First-principles data

r²SCAN+rVV10 predicts that tetragonal Sr2Eu2In2N (space group I4_1/amd) has a bulk modulus of 41 GPa. PBEsol predicts that orthorhombic NbCoGe (space group Pnma) has a bulk modulus of 221 GPa. r2SCAN predicts that monoclinic cadmium tetraphosphide (CdP4) (space group P2_1/c) has a bulk modulus of 64 GPa. r2SCAN gives Th2Zr3Ge4 (space group P21/c) a bulk modulus of 116 GPa. r2SCAN predicts that orthorhombic ZrFeAl (space group Cmcm) has a bulk modulus of 116 GPa. r2SCAN predicts that hexagonal Er3Rh2In3 (space group P-62m) has a bulk modulus of 90 GPa. r²SCAN+rVV10 predicts that trigonal Mg3BiSb (space group P3m1) has a bulk modulus of 45 GPa. r2SCAN predicts that orthorhombic Y3AgN (space group Imma) has a bulk modulus of 90 GPa. r2SCAN predicts that Cu3Au-type Ni3Sn has a bulk modulus of 187 GPa. r²SCAN+rVV10 predicts that monoclinic LaCuTeS (space group P2_1/c) has a bulk modulus of 69 GPa. r2SCAN gives orthorhombic Sr8Y3Cu8GaNb4O32 (space group Imm2) a bulk modulus of 139 GPa. r²SCAN+rVV10 predicts that monoclinic Ge3TeSe2 (space group C2/m) has a bulk modulus of 29 GPa.